Calculated properties

monoclinic BrCl2IPd2 (No. 7) by r2SCAN+rVV10 => density 5.36 g/cm³, cohesion energy 2.91 eV atom⁻¹
tetragonal copper nickel tin sulfide (No. 82) by r2SCAN+rVV10 => E_form -0.42 eV atom⁻¹
trigonal AlGdSi2 (No. 164) by r2SCAN => mean atomic volume 19.9 A^3/atom
alpha-Rb2Te (Pnma) by r2SCAN+rVV10 => shear modulus of elasticity 6 GPa, Young's modulus 15 GPa
NbS2IBr (P-1) by r2SCAN+rVV10 => mean atomic volume 26.6 A^3/atom
trigonal NaO6VW (No. 143) by HSE06 => calculated direct band gap 4.49 eV
rhombohedral lanthanum oxyfluoride by HSE06 => calculated direct band gap 5.85 eV
orthorhombic Cs3O4Ru (No. 44) by r2SCAN+rVV10 => largest local moment 0.44 Bohr magnetons, μ_0M_s 0.00 T, magnetic energy difference ΔE = E_other − EFM (lowest-energy other order) -1 meV per magnetic atom
rhombohedral gadolinium(III) telluride (No. 148) by r2SCAN+rVV10 => density 6.29 g/cm³, energy above the lowest-energy combination of other phases 92 meV per atom, cohesion energy 4.77 eV atom⁻¹; vs experimental value: Gd2Te3 (orthorhombic, Pnma): density 7.7 g/cm³ (298 K)
Cs2Ce(PO4)2 (P-3m1) by r2SCAN => density 3.73 g/cm³, energy above the lowest-energy combination of other phases -30 meV per atom, cohesion energy 5.46 eV atom⁻¹
hexagonal F6PbRbY (No. 174) by r2SCAN => magnetic moment 0.00 μB per atom
cubic Dy4Os7Sn6 (No. 229) by r2SCAN (remark: 4f moments left out; the magnetic order is undecided) => magnetic moment 0.10 μB per atom
triclinic RbSe6Sn2Tl (No. 1) by r2SCAN => E_form -0.59 eV atom⁻¹
LaRhTe (F-43m) by HSE06 => calculated band gap 1.25 eV
NiAs-type titanium monotelluride, spin-restricted by r2SCAN => E_form -0.68 eV atom⁻¹
orthorhombic Ba5BiRbSn2 (No. 38) by HSE06 => calculated band gap 0.00 eV